{"compound": "SnHfSiO6", "space_group": "P222_1", "system": "P2221 chemical order, 100% hetero-pairs", "method": "DFT (r2SCAN)", "remark": "doubtful: it includes the strain energy of another functional's geometry", "ΔE relative to the P2 configuration [meV atom⁻¹]": 0.571}
{"compound": "GaSiGe2", "space_group": "P1", "system": "P1 order with 50% unlike pairs", "method": "DFT-PBE", "remark": "doubtful: it includes the strain energy of another functional's geometry", "ΔE relative to the P2 configuration [meV atom⁻¹]": -7.175}
{"compound": "TaNbMoSi6", "space_group": "P222_1", "system": "P2221 chemical order, 0% hetero-pairs", "method": "LAK", "remark": "doubtful: it includes the strain energy of another functional's geometry", "ΔE relative to the P2 configuration [meV atom⁻¹]": -7.522}
{"compound": "ZrHfSiO6", "space_group": "P222_1", "system": "P2221 chemical order, 100% hetero-pairs", "method": "DFT-PBEsol", "ΔE relative to the P2 configuration [meV atom⁻¹]": 0.005}